DFT results

Calculations on the ZrSe$_{2}$/WTeS vdW heterojunction with r²SCAN+rVV10 with HSE06 band edges (remark: this method failed a lab check: barrier for holes) yield a valence band lineup (WTeS measured from ZrSe$_{2}$) of -0.060 eV.
Calculations on an Ir(001) coating on GeO$_{2}$(100) (rutile type) with r²SCAN+rVV10 with HSE06 band edges yield an electron Schottky barrier of 0.67 eV.
With r²SCAN+rVV10, we obtain for P-3m1 PdTe2(0001) on I41/amd TiO2(101) (remark: this method failed a lab check: work of separation) a work of separation per unit area of 0.37 J m-2.
Calculations on the Sc$_{3}$Si$_{5}$–InAlAs$_{2}$(110) interface with r²SCAN with HSE06 band edges (remark: this method failed a lab check: a barrier's change between two contacts on one III–V crystal; this method failed a lab check: a barrier's change between two nitrides or other such compounds on Si or Ge) yield an electron Schottky barrier of 0.31 eV and a hole Schottky barrier of 1.05 eV.
Calculations on Cmc21 ZrGeTe4(010) on P-421m AgYTe2(100) with r²SCAN+rVV10 with HSE06 band edges yield a valence band lineup (ZrGeTe$_{4}$ measured from AgYTe$_{2}$) of 1.09 eV and a conduction band lineup (ZrGeTe$_{4}$ measured from AgYTe$_{2}$) of 0.29 eV.
With r²SCAN, we obtain for the NiSi$_{2}$–InAs(110) interface a specific interfacial energy of 1.02 J m-2.
With r²SCAN+rVV10, we obtain for Fm-3m Ag(111) on Cmcm Ta3N5(001) a shortest interfacial contact distance of 2.25 Å and an interface dipole potential of 0.67 eV.
Calculations on Cd$_{3}$W on a ZrO$_{2}$ substrate with r²SCAN with HSE06 band edges (remark: a learned potential made the glass; doubtful) yield a hole Schottky barrier of 4.031 eV.
With r²SCAN+rVV10 with HSE06 band edges, we obtain for the orthorhombic BaNb$_{2}$O$_{6}$(010)/cubic LuNiSb(110) interface a valence band lineup (BaNb$_{2}$O$_{6}$ measured from LuNiSb) of -4.06 eV and a conduction band lineup (BaNb$_{2}$O$_{6}$ measured from LuNiSb) of -0.06 eV.
With r²SCAN, we obtain for an a-SiO$_{2}$/largely crystalline HfO$_{2}$ stack with a dipole layer of 75% Mg/25% W oxide (remark: a learned potential made the glass) a change in threshold voltage of -0.252 V, an extra thickness of 2.176 Å and a formation energy per cation from the crystalline oxide of 0.105 eV.
Calculations on Pca21 HfO2(100) on Cmcm MgTi2O5(110) with r²SCAN+rVV10 with HSE06 band edges yield a valence band lineup (HfO$_{2}$ measured from MgTi$_{2}$O$_{5}$) of 0.02 eV and a conduction band lineup (HfO$_{2}$ measured from MgTi$_{2}$O$_{5}$) of 1.61 eV.
Calculations on cubic ZrB$_{12}$(110)/trigonal Te(10-10) with r²SCAN+rVV10 (remark: this method failed a lab check: work of separation) yield a work of separation per unit area of 1.86 J m-2.
Calculations on I41md NbAs(103) on R-3m SrCN2(01-12) with r²SCAN+rVV10 yield a shortest interfacial contact distance of 2.11 Å and an interface dipole potential of 2.02 eV.
With r²SCAN+rVV10, we obtain for cubic CoGa(110)/cubic Pd$_{3}$Sn(110) a work of separation per unit area of 3.24 J m-2, a shortest interfacial contact distance of 2.60 Å and a Φ(CoGa) − Φ(Pd$_{3}$Sn) of 0.70 eV.
Calculations on Ba$_{3}$Cr on a HfO$_{2}$ substrate with r²SCAN (remark: a learned potential made the glass; this method failed a lab check: effective work function on HfO₂) yield an eWF of 3.242 eV.
Calculations on the ScGa$_{2}$–diamond(110) interface with r²SCAN yield a specific interfacial energy of 3.57 J m-2.
With r²SCAN, we obtain for Al$_{3}$W on a ZrO$_{2}$ substrate (remark: a learned potential made the glass; this method failed a lab check: effective work function on HfO₂) an eWF of 3.671 eV.
Calculations on an Au(001) coating on K-terminated cubic perovskite-structured KMgF$_{3}$(001) with r²SCAN+rVV10 yield an interfacial spacing d of 2.92 Å.
Calculations on the KNbO$_{3}$–KTaO$_{3}$ heterointerface on a (001) BaGeO$_{3}$ substrate with a dielectric-dependent hybrid + spin-orbit coupling (remark: this method failed a lab check: barrier for electrons) yield a conduction band lineup (KTaO$_{3}$ measured from KNbO$_{3}$) of 0.673 eV.
With r²SCAN, we obtain for the HfPt$_{3}$–SiGe(001) interface a specific interfacial energy of 0.84 J m-2.
Calculations on cubic TmTl(110) deposited on orthorhombic ZnGeN$_{2}$(010) with r²SCAN+rVV10 with HSE06 band edges (remark: this method failed a lab check: a barrier's change between two metals on one substrate; 4f levels left out) yield an electron Schottky barrier of 1.31 eV and a hole Schottky barrier of 1.96 eV.
With r²SCAN+rVV10 with HSE06 band edges, we obtain for the tetragonal ZnSnP$_{2}$(110)/tetragonal CuInSe$_{2}$(110) interface (remark: not checked against measurements) a valence band lineup (ZnSnP$_{2}$ measured from CuInSe$_{2}$) of -0.09 eV and a conduction band lineup (ZnSnP$_{2}$ measured from CuInSe$_{2}$) of 0.89 eV.
With r²SCAN with HSE06 band edges, we obtain for the Pd–GaSb(110) interface (remark: this method failed a lab check: a barrier's change between two contacts on one III–V crystal; this method failed a lab check: a barrier's change between two nitrides or other such compounds on Si or Ge) an electron Schottky barrier of 0.43 eV and a hole Schottky barrier of 0.10 eV. In experiments on Pd on GaSb, the Schottky barrier for electrons is 0.6 eV (300 K, n-type, highest reported value).
Calculations on CoGa3 on GaSb(001) with r²SCAN yield a specific interfacial energy of 0.80 J m-2.
With r²SCAN+rVV10, we obtain for hexagonal Ti$_{5}$Si$_{3}$(0001)/cubic Cs$_{2}$SnCl$_{6}$(111) a shortest interfacial contact distance of 2.36 Å and an interface dipole potential of -1.26 eV.
Calculations on Ag(111) on Ti-ended Ti2SnC(0001) (211 MAX structure) with r²SCAN+rVV10 yield an interface separation energy of 3.33 J m-2, an adhesion work (no more than twice the surface energy of the metal) of 2.48 J m-2, a contact angle of 0 degrees and an interfacial spacing d of 2.47 Å.
With r²SCAN, we obtain for amorphous SiO2/largely crystalline HfO2 with an oxide layer of 75% Na and 25% Ga (remark: a learned potential made the glass) a change in threshold voltage of -1.174 V, an extra thickness of 1.665 Å and a formation energy per cation from the crystalline oxide of -0.954 eV.
With r²SCAN, we obtain for the Ni$_{3}$Si–InGaP$_{2}$(001) interface a specific interfacial energy of 0.61 J m-2.
With r²SCAN+rVV10 with HSE06 band edges, we obtain for orthorhombic Ti$_{3}$B$_{4}$(001) deposited on orthorhombic GeSe(100) (remark: this method failed a lab check: a barrier's change between two metals on one substrate) an electron Schottky barrier of 0.21 eV and a hole Schottky barrier of 1.12 eV.
With r²SCAN, we obtain for Se in place of Ge at the interface of NiGe(212) on Ge(001) (1.55×10¹⁴ per cm²) (remark: the contact is strongly strained; an idealized interface; this method failed its lab check) an energy on the substitutional site in the interior of Ge relative to the main interface site of 1.69 eV, a ΔE (substituting for Ge in Ge atomic layer 7, with respect to the main interfacial site) of 1.56 eV, a relative energy (Ge site in the 3rd Ge atomic layer vs. main interface site) of 0.65 eV, an energy change on moving the impurity from the main interface site to a substitutional site in the first germanium atomic layer of 0.00 eV, a substitutional impurity energy on the germanium site in the second atomic plane of NiGe, referenced to the principal interface site of 0.21 eV and an energy at the Ge site in bulk NiGe relative to the main interface site of 0.65 eV.
With HSE06 + spin-orbit coupling, we obtain for the Cd$_{0.1875}$Mg$_{0.8125}$S–Zn$_{0.875}$Cd$_{0.125}$Se heterointerface on a (001) GaAs substrate a conduction band lineup (Zn$_{0.875}$Cd$_{0.125}$Se measured from Cd$_{0.1875}$Mg$_{0.8125}$S) of -0.339 eV, a valence band lineup (Cd$_{0.1875}$Mg$_{0.8125}$S measured from Zn$_{0.875}$Cd$_{0.125}$Se) of -1.411 eV, a calculated energy gap of Cd$_{0.1875}$Mg$_{0.8125}$S of 3.889 eV and a calculated energy gap of Zn$_{0.875}$Cd$_{0.125}$Se of 2.139 eV.
With r²SCAN, we obtain for the Hf$_{2}$Pd–InAlAs$_{2}$(110) interface a specific interfacial energy of 0.27 J m-2.